Formula; Space group; System; Theory; Remark; Result
BiIn11O48W12; No. 65; -; r²SCAN+U; -; volume per atom 12.2 Å³ per atom
In3AsO7; Cmcm; -; G0W0 from r²SCAN; -; computed E_g^G₀W₀ 2.90 eV
RuTmZn; No. 74; -; DFT (r2SCAN); 4f moments left out; magnetic moment 0.16 Bohr magnetons per atom
bismuth triazide; No. 148; -; G0W0 with spin-orbit coupling; -; computed bandgap energy 3.65 eV
(001) Mg2NiSc surface; No. 139; -; DFT (r2SCAN); -; H2 adsorption energy ΔE_ads in the molecular state from r2SCAN -0.12 eV
CSb3Zr5; No. 193; -; DFT (r2SCAN); -; enthalpy of formation -0.88 eV per atom
Cu2SnTe4Tl2; No. 42; -; hybrid DFT (HSE06); -; computed bandgap energy 0.83 eV
Ge3Mn2O8; No. 12; -; DFT (r2SCAN); -; "shear modulus μ 55 GPa; modulus of elasticity in tension 148 GPa"
(001) Ba2O9Ti5 surface; No. 123; -; DFT (r2SCAN); on the BaO side of (001), next to Ba and O; "r²SCAN barrier height ΔE‡ for dissociating adsorbed H2 0.30 eV; r2SCAN activation energy for H2 dissociation from the gas phase 0.206 eV; dissociative chemisorption energy of H2 with fragments on neighbouring sites at the r²SCAN level 0.18 eV; TS energy for H2 bond scission calculated with the r2SCAN meta-GGA 0.21 eV"
HgMg2S4Zn; No. 82; -; hybrid DFT (HSE06); -; "computed direct band gap 2.95 eV; computed E_g^SOC 2.92 eV"
(001) IrRu2 surface; No. 63; -; DFT (r2SCAN); -; surface energy σ 2.81 J/m²
N3ScY2; No. 164; Cu_{i} center; the study of a defect (r²SCAN, against HSE06's band edges); -; "E_f(defect) at E_F = (E_V + E_C)/2 for the most favorable chemical potentials 2.96 eV; ΔE_f of the interstitial (E_F at mid-gap, μ of the pure element) 2.96 eV"
(130) NSiTi3 surface; No. 63; -; DFT (r2SCAN); on (130), with the saddle 0.48 eV below the gas; r2SCAN activation energy for H2 dissociation from the gas phase 0 eV
Ag2BeS4Sn; No. 82; -; a fit to the RPA's screening (on r²SCAN's bands); -; inverse screening length μ 1.27 Å⁻¹
Pd2Ga; Pnma; (210) surface; RPBE; on (210), next to Pd; "E_a(H2(g) dissociative adsorption, RPBE) 0.18 eV; RPBE transition-state energy for H2 dissociation 0.18 eV; dissociative chemisorption energy of H2 with fragments on neighbouring sites at the RPBE level -0.31 eV"
GeIn4S4; No. 205; -; hybrid DFT (HSE06); -; computed direct band gap 2.02 eV
InN2Sc3; No. 194; Cl_{i} center; DFT (r2SCAN); -; "partial atomic volume of a single added Cl atom 24.8 Å3; net cell magnetic moment change ΔM for one added Cl atom 0.00 μ_B"
VBe8Sn3Si4P16; I-4; -; HSEsol; -; "volumetric mass density 3.21 g/cm3; decomposition energy (negative if stable) 90 meV atom⁻¹"
Co3Ni4Zr2; No. 69; -; r²SCAN, harmonic; -; "lowest optical phonon frequency ω_opt(Γ) in r2SCAN (< 0 if imaginary) 64 cm-1; highest optical phonon frequency at the Gamma point calculated with r2SCAN without LO/TO splitting 377 cm-1; lowest phonon frequency at cell-doubling wave vectors from r2SCAN (negative values denote imaginary modes) -45 cm-1; largest imaginary phonon frequency (r2SCAN, given as negative, 0 if none) -45 cm-1; phonon cutoff frequency from r2SCAN 377 cm-1"
CuFe3Pt4; No. 123; -; DFT (r2SCAN); -; magnetic moment 1.37 Bohr magnetons per atom
pyrite-type zinc diselenide; -; -; r²SCAN+rVV10; -; "volumetric mass density 5.99 g/cm3; decomposition energy (negative if stable) 109 meV atom⁻¹; atomization energy per atom 2.79 eV per atom"
CrIn3O6; No. 148; -; hybrid DFT (HSE06); -; computed bandgap energy 2.98 eV
Mn3Pd5Sn2; No. 166; -; r²SCAN+rVV10; -; "surface energy γ of the lowest-energy face in its most stable termination 0.91 J/m²; work function ϕ of the energetically favoured termination of the easiest-to-form crystal face 4.40 eV"
F5PdRb2; No. 123; -; hybrid DFT (HSE06); -; computed direct band gap 2.99 eV